Computed values

Q: What does r²SCAN+rVV10 give for monolayer phosphorene on ZrSiTe?
A: The work of separation without relaxation is 0.313 J m⁻², the interlayer distance is 3.472 Å, the contact work function is 4.895 eV and the shift of the vacuum level caused by the 2D overlayer is 0.019 eV.

Task: estimate the r²SCAN result for MgCu2 on top of c-BN(110).
Answer: specific interface energy γ_i 3.65 J m⁻²

Q: What does r²SCAN give for crystalline Ta3HfC4 on amorphous HfO2 with 7 O/nm² between them (remark: a learned potential made the glass; this method failed its lab check)?
A: The Φ_m,eff is 3.900 eV.

Q: What does r²SCAN+rVV10 give for cubic SrTiO3(110) (distorted by relaxation) grown on rutile IrO2(100) (remark: this method missed its lab check)?
A: The film ε_∞,zz (z along the surface normal) is 5.51.

Q: What does a dielectric-dependent hybrid with spin–orbit coupling give for the β-Al0.5In0.5GaO3/β-Al0.25In0.5Ga1.25O3 heterojunction on β-Al0.5In0.5GaO3(001)?
A: The band offset CBM(β-Al0.25In0.5Ga1.25O3) − CBM(β-Al0.5In0.5GaO3) is -0.130 eV, the computed band gap of β-Al0.5In0.5GaO3 is 4.664 eV and the computed band gap of β-Al0.25In0.5Ga1.25O3 is 4.588 eV.

Task: estimate the r²SCAN+rVV10 result for P4/mmm CoPt(001) on Pm-3m NdCd(100).
Answer: interface separation energy 4.19 J m⁻², shortest nearest-neighbour distance across the interface 2.93 Å and work function of CoPt minus that of NdCd 2.30 eV

Q: What does dielectric-dependent PBE0 give for amorphous Ta0.9Si0.1O2.45 deposited on SiGe (remark: a learned potential made the glass; this method failed its lab check)?
A: The computed electronic band gap of the insulating layer is 5.788 eV.

Q: What does r²SCAN+rVV10 with HSE06 band edges give for a film of cubic TaN(100) on orthorhombic Ca2SnO4(111) (remark: this method failed a lab check: a barrier's change between two metals on one substrate)?
A: The electron Schottky barrier is 0.37 eV and the hole Schottky barrier is 4.11 eV.

Task: estimate the r²SCAN result for LuB2 on Ge(001).
Answer: specific interface energy γ_i 1.25 J m⁻²

Q: What does r²SCAN+rVV10 give for P-3m1 Mg(OH)2(0001) on Im-3m Fe(110) (remark: an idealized interface; this method failed its lab check)?
A: The frozen-ion A/C of the interface is 0.9 m²/F and the clamped-ion EOT penalty is 0.3 Å.

Task: estimate the r²SCAN+rVV10 result for tetragonal Hf2Ge(211) grown on rock-salt MgO(100).
Answer: shortest nearest-neighbour distance across the interface 2.15 Å and interface dipole potential 2.17 eV

Q: What does r²SCAN+rVV10 give for Ag(001) on C(001) (diamond structure)?
A: The interfacial distance is 2.03 Å.

Task: estimate the HSE06 with spin–orbit coupling result for Al0.625Ga0.375As/In0.75Al0.25P on GaAs(001).
Answer: band offset CBM(In0.75Al0.25P) − CBM(Al0.625Ga0.375As) -0.143 eV, band offset VBM(Al0.625Ga0.375As) − VBM(In0.75Al0.25P) 0.190 eV, computed band gap of Al0.625Ga0.375As 1.955 eV and computed band gap of In0.75Al0.25P 2.002 eV

Q: What does r²SCAN+rVV10 give for a Re(0001)/fluorite-type CaF2(111) stack?
A: The interfacial distance is 2.46 Å.

Q: What does r²SCAN give for ScIr2 on top of α-Ga2O3(0001)?
A: The specific interface energy γ_i is -0.49 J m⁻².

Q: What does r²SCAN+rVV10 give for orthorhombic Nb3B4(001) grown on rhombohedral PdCoO2(01-15)?
A: The interface separation energy is 4.09 J m⁻², the shortest nearest-neighbour distance across the interface is 2.13 Å and the work function of Nb3B4 minus that of PdCoO2 is -0.09 eV.

Q: What does r²SCAN+rVV10 give for Fd-3m YIr2(111) on P6/mmm TiB2(0001)?
A: The interface separation energy is 5.73 J m⁻², the shortest nearest-neighbour distance across the interface is 2.29 Å and the work function of YIr2 minus that of TiB2 is -2.71 eV.

Task: estimate the r²SCAN+rVV10 with HSE06 band edges result for P63/mmc WS2(0001) on P-6c2 BaTiSi3O9(0001).
Answer: band offset VBM(WS2) − VBM(BaTiSi3O9) 2.27 eV and band offset CBM(WS2) − CBM(BaTiSi3O9) -1.30 eV

Task: estimate the r²SCAN result for Zn_Ga at the Pt(001)/GaAs(001) interface (0.78·10¹⁴ at./cm²) (remark: an idealized interface; this method failed its lab check on Si and Ge).
Answer: change in n-type Schottky barrier height (doped − undoped) 0.17 eV

Task: estimate the r²SCAN+rVV10 with HSE06 band edges result for tetragonal Ba4Sb2O(101) with an α-Mg3Sb2(0001) overlayer.
Answer: band offset VBM(Mg3Sb2) − VBM(Ba4Sb2O) 0.29 eV and band offset CBM(Mg3Sb2) − CBM(Ba4Sb2O) -0.15 eV

Q: What does r²SCAN+rVV10 with HSE06 band edges give for cubic PbS(100) with a rhombohedral BaTiO3(11-20) overlayer?
A: The band offset VBM(BaTiO3) − VBM(PbS) is -2.50 eV.

Task: estimate the r²SCAN with HSE06 band edges result for Re on top of In2AsP(001) (remark: this method failed a lab check: a barrier's change between two contacts on one III–V crystal; this method failed a lab check: a barrier's change between two nitrides or other such compounds on Si or Ge).
Answer: electron Schottky barrier 0.00 eV and hole Schottky barrier 0.75 eV

Task: estimate the r²SCAN+rVV10 result for Fm-3m Rh(110) on P63mc MgTe(11-20) (remark: this method failed a lab check: work of separation).
Answer: interface separation energy 2.19 J m⁻²

Q: What does r²SCAN with hybrid band edges give for amorphous Ho2Mg2O5 deposited on 1L MoSe2 (remark: a learned potential made the glass; this method failed its lab check; 4f levels left out)?
A: The band offset CBM(Ho2Mg2O5) − CBM(MoSe2) is 3.032 eV and the band offset VBM(MoSe2) − VBM(Ho2Mg2O5) is 0.902 eV.

Q: What does r²SCAN with HSE06 band edges give for RuO2 on top of BP(110) (remark: this method failed a lab check: a barrier's change between two contacts on one III–V crystal; this method failed a lab check: a barrier's change between two nitrides or other such compounds on Si or Ge)?
A: The electron Schottky barrier is 1.42 eV and the hole Schottky barrier is 0.53 eV.

Task: estimate the r²SCAN+rVV10 result for monoclinic Nb2Se3(10-1) grown on C-type Lu2O3(100) (remark: this method failed a lab check: work of separation).
Answer: interface separation energy 1.15 J m⁻²

Q: What does r²SCAN+rVV10 with HSE06 band edges give for a film of monoclinic MoO2(100) on hexagonal InGaO3(0001) (remark: this method failed a lab check: a barrier's change between two metals on one substrate)?
A: The electron Schottky barrier is -0.42 eV and the hole Schottky barrier is 3.72 eV.

Task: estimate the r²SCAN+rVV10 result for F-43m GaSb(111)A on R-3m Sb2Te3(0001).
Answer: interface separation energy 0.45 J m⁻², shortest nearest-neighbour distance across the interface 2.89 Å and interface dipole potential -0.05 eV

Task: estimate the r²SCAN+rVV10 result for CsCl-type LiTl(110) grown on tetragonal PdHg(101).
Answer: interface separation energy 1.61 J m⁻², shortest nearest-neighbour distance across the interface 2.55 Å and work function of LiTl minus that of PdHg -1.09 eV

Task: estimate the r²SCAN+rVV10 result for tetragonal HgCdTe2(001) [zincblende (100)] grown on cubic Ge(100).
Answer: interface separation energy 0.78 J m⁻², shortest nearest-neighbour distance across the interface 2.53 Å and interface dipole potential -0.20 eV

Task: estimate the r²SCAN+rVV10 with HSE06 band edges result for orthorhombic YFeO3(001) with a trigonal Si3N4(10-10) overlayer.
Answer: band offset VBM(Si3N4) − VBM(YFeO3) 1.26 eV and band offset CBM(Si3N4) − CBM(YFeO3) 3.78 eV

Task: estimate the r²SCAN+rVV10 with HSE06 band edges result for a film of orthorhombic PtSi(011) on tetragonal BaO2(110) (remark: this method failed a lab check: a barrier's change between two metals on one substrate).
Answer: electron Schottky barrier 1.20 eV and hole Schottky barrier 2.66 eV